Task: estimate the HSE06@PBE result for HfZrSi2O8 (space group I-4m2, tetragonal) ((001) in-plane biaxial strain of -4.5%, no out-of-plane cell relaxation).
Answer: theoretical smallest direct gap 7.946 eV

Q: What does SevenNet-l3i5 (machine-learned potential) give for WCo2Ni2Si7 (space group R3m) (+0.5% biaxial strain in the (0001) plane)?
A: The energy relative to the unstrained cell is 0.449 meV/atom and the mean in-plane stress, positive in tension is 1.081 GPa.

Q: What does DFT (PBE) give for Hf6CoBi2 (space group P-62m, hexagonal) ((0001) in-plane biaxial strain of +3%, no out-of-plane cell relaxation)?
A: The mean distance to the nearest neighbour is 2.886 Å, the shortest distance from Hf to its first shell of neighbours is 2.613 Å and the longest distance from Hf to its first shell of neighbours is 3.630 Å.

Q: What does DFT (PBE) give for Fe3GaBi (space group R-3m) (+1.6% biaxial strain in the (0001) plane, other dimensions held)?
A: The mean distance to the nearest neighbour is 2.587 Å, the shortest distance from Bi to its first shell of neighbours is 2.758 Å and the longest distance from Bi to its first shell of neighbours is 3.586 Å.

Q: What does MACE-MPA-0 (machine-learned potential) give for Ta2O5 (space group Pmmn)?
A: The energy relative to the I4/mmm structure is -124.1 meV/atom.

Q: What does DFT (PBE) give for Ir7Ni (space group C2/m) (+2.4% biaxial strain in the (100) plane)?
A: The density of states within about 0.2 eV of the Fermi level is 1.159 states/eV per atom.

Q: What does DFT (PBEsol) give for BaCaTi2O6 (space group Imm2, orthorhombic) ((001) in-plane biaxial strain of +2%, no out-of-plane cell relaxation)?
A: The mean distance to the nearest neighbour is 2.020 Å, the shortest distance from O to its first shell of neighbours is 1.857 Å and the longest distance from O to its first shell of neighbours is 2.017 Å.

Task: estimate the DFT (PBE) result for TaNbO5 (space group Pm, monoclinic) (remark: doubtful).
Answer: electron effective mass 0.53 m_e

Q: What does DFT (PBEsol) give for Na2CuCl3 (space group P-3m1) (at 6 GPa)?
A: The theoretical band gap is 2.17 eV.

Task: estimate the DFT-LDA result for ZnCdO2 (space group P4/mmm) (remark: without LO-TO splitting).
Answer: highest zone-center phonon 513 cm-1

Task: estimate the DFT (PBEsol) result for In2AsSb (space group R3m) (+2% uniaxial strain along [1-100], other dimensions held).
Answer: energy relative to the unstrained cell 2.897 meV/atom and uniaxial stress, positive in tension 1.514 GPa

Q: What does PET-OMat-S (machine-learned potential) give for Cu6InAuS4 (space group R-3, rhombohedral)?
A: The formation energy is 0.03 eV/atom.